DFT results

Within SevenNet-0+D3(BJ) (machine-learned potential), a Nb-for-Hf substitution in HfZrS4 [C2/m, No. 12] (substituted fraction x = 1/6) is found to have a substitution energy E_sub of 2.1 eV.